DFT results

| Crystal | Space group | Theory | net spin moment [μ_B/atom] |
|---|---|---|---|
| La4LuBiV6O24 | F222 | r2SCAN | 0.0 |